Calculated properties

Calculations on PtIn2 in Fm-3m with revPBE yield an electronic density of states near the Fermi level (within about 0.2 eV) of 0.400 states/eV per atom and a mean magnitude of the group velocity on the Fermi surface of 10.90 10⁵ m/s. With DFT (LDA), we obtain for Mn2Ni3Rh3 in P-4m2 an electronic density of states near the Fermi level (within about 0.2 eV) of 1.207 states/eV per atom, a spin polarisation in the vicinity of the Fermi level of 35.82 % and a maximum local spin moment of 2.671 μ_B. Calculations on cubic lanthanum titanium trioxide (P = 4 GPa) with PBE+rVV10L yield an electronic density of states near the Fermi level (within about 0.2 eV) of 0.408 states/eV per atom. Calculations on tantalum monophosphide in P-6m2 with DFT (LDA) yield an electronic density of states near the Fermi level (within about 0.2 eV) of 0.145 states/eV per atom. With rSCAN, we obtain for Cu2Ni in Immm an electronic density of states near the Fermi level (within about 0.2 eV) of 0.532 states/eV per atom and a mean magnitude of the group velocity on the Fermi surface of 4.970 10⁵ m/s. With DFT-PBE, we obtain for InPN2 in P3m1 an electronic density of states near the Fermi level (within about 0.2 eV) of 0.229 states/eV per atom and a mean magnitude of the group velocity on the Fermi surface of 5.057 10⁵ m/s. Calculations on cuprous sulfide in F-43m (at the lattice parameters of Cu2Se) with DFT-PBEsol (remark: doubtful) yield an electronic density of states near the Fermi level (within about 0.2 eV) of 0.088 states/eV per atom. With LAK, we obtain for CoSe4V2 in C2/m (uniaxial [100] strain of +2%) an electronic density of states near the Fermi level (within about 0.2 eV) of 0.605 states/eV per atom. With DFT-PBE, we obtain for hexagonal tantalum diboride (P = 4 GPa) an electronic density of states near the Fermi level (within about 0.2 eV) of 0.347 states/eV per atom, a mean magnitude of the group velocity on the Fermi surface of 8.603 10⁵ m/s, a free-carrier plasma energy averaged over all directions of 9.123 eV, a bare in-plane plasma frequency ωp,ab of 8.994 eV, a free-carrier plasma energy in the c direction of 9.374 eV and a direction-averaged resistivity scaling figure of merit (ρ0λ) of 5.783 10⁻¹⁶ Ω m². With GFN1-xTB (tight binding), we obtain for CGeSi2 in P3m1 (-1% isotropic strain within the (10-10) plane) an electronic density of states near the Fermi level (within about 0.2 eV) of 0.048 states/eV per atom, a strain energy Es of 2.532 meV/atom and a mean biaxial stress (tension positive) of -2.507 GPa. With DFT-PBE, we obtain for AgGaOS in P3m1 an electronic density of states near the Fermi level (within about 0.2 eV) of 0.389 states/eV per atom. Calculations on a sheet of ZrVSe2Te2 with DFT (LDA) yield an electronic density of states near the Fermi level (within about 0.2 eV) of 0.680 states/eV per atom and a spin polarisation in the vicinity of the Fermi level of 30.44 %. With DFT-PBEsol, we obtain for GeN2Tl in P6_3/mmc (P = 6 GPa) an electronic density of states near the Fermi level (within about 0.2 eV) of 0.333 states/eV per atom. In experiments on Au (Fm-3m), the shear modulus is 27 GPa (approximate value), the Young's modulus is 82.7 GPa (fcc), the C11 is 186 GPa (single crystal, 298 K, adiabatic) and the C12 is 161 GPa (single crystal, 298 K). With PBE+D3(BJ), we obtain for Au in Fm-3m an electronic density of states near the Fermi level (within about 0.2 eV) of 0.283 states/eV per atom, a mean magnitude of the group velocity on the Fermi surface of 13.44 10⁵ m/s, a Voigt–Reuss–Hill shear modulus of 25.29 GPa, an isotropic Young's modulus in the Voigt–Reuss–Hill (VRH) scheme of 72.17 GPa, a stiffness matrix element C11 of 183.0 GPa and a stiffness matrix element C12 of 155.2 GPa. Calculations on NiPd2PtSi4 in Pm with DFT-PBE yield an electronic density of states near the Fermi level (within about 0.2 eV) of 0.283 states/eV per atom. Calculations on Zn3Bi2 in Pn-3m (at 1.5 GPa) with DFT-PBEsol (remark: doubtful) yield an electronic density of states near the Fermi level (within about 0.2 eV) of 0.272 states/eV per atom. Calculations on AsBGaSb in R3m with DFT (LDA) yield an electronic density of states near the Fermi level (within about 0.2 eV) of 0.342 states/eV per atom and a mean magnitude of the group velocity on the Fermi surface of 9.207 10⁵ m/s. Calculations on LiPdPt6 in P4/mmm (uniaxial [001] strain of -2%) with PW91 yield an electronic density of states near the Fermi level (within about 0.2 eV) of 1.048 states/eV per atom. Calculations on Nb3PtSi4 in Pm with DFT-PBEsol yield an electronic density of states near the Fermi level (within about 0.2 eV) of 0.483 states/eV per atom. Calculations on a freestanding sheet of HfS4V with DFT (LDA) yield an electronic density of states near the Fermi level (within about 0.2 eV) of 0.530 states/eV per atom, a spin polarisation in the vicinity of the Fermi level of 86.10 % and a maximum local spin moment of 0.975 μ_B. With LAK, we obtain for C3Hf2Ti in P-3m1 an electronic density of states near the Fermi level (within about 0.2 eV) of 0.114 states/eV per atom. With DFT-PBE, we obtain for HfC in Fm-3m (on the lattice of TaC) an electronic density of states near the Fermi level (within about 0.2 eV) of 0.136 states/eV per atom. Calculations on CS2Ti2 in I4/mmm with rev-vdW-DF2 yield an electronic density of states near the Fermi level (within about 0.2 eV) of 0.343 states/eV per atom. With PW91, we obtain for AlAsGaN in P3m1 an electronic density of states near the Fermi level (within about 0.2 eV) of 0.145 states/eV per atom. With DFT-PBEsol, we obtain for Ge3Pb2Si in P3m1 an electronic density of states near the Fermi level (within about 0.2 eV) of 0.153 states/eV per atom. Calculations on Se4SnW in P2/m with vdW-DF-cx yield an electronic density of states near the Fermi level (within about 0.2 eV) of 0.367 states/eV per atom. Calculations on titanium trialuminide in I4/mmm (at the lattice parameters of HfAl3) with DFT-PBE yield an electronic density of states near the Fermi level (within about 0.2 eV) of 0.368 states/eV per atom. Calculations on AsBiMnV in P3m1 with DFT-PBEsol yield an electronic density of states near the Fermi level (within about 0.2 eV) of 0.611 states/eV per atom, a mean magnitude of the group velocity on the Fermi surface of 2.236 10⁵ m/s, a spin polarisation in the vicinity of the Fermi level of -6.03 % and a maximum local spin moment of 2.936 μ_B. Calculations on Ba2TiTaO6 in P4/mmm with DFT-r2SCAN yield an electronic density of states near the Fermi level (within about 0.2 eV) of 0.231 states/eV per atom. With DFT-PBEsol, we obtain for Hf2N3Ti in Immm an electronic density of states near the Fermi level (within about 0.2 eV) of 0.368 states/eV per atom. Calculations on Ge2NiPd2Si in P-4m2 with DFT-PBEsol yield an electronic density of states near the Fermi level (within about 0.2 eV) of 0.305 states/eV per atom. With DFT-PBEsol, we obtain for Ag2Mn3Zn5 in P4/mmm an electronic density of states near the Fermi level (within about 0.2 eV) of 0.526 states/eV per atom, a spin polarisation in the vicinity of the Fermi level of -37.77 % and a maximum local spin moment of 2.764 μ_B.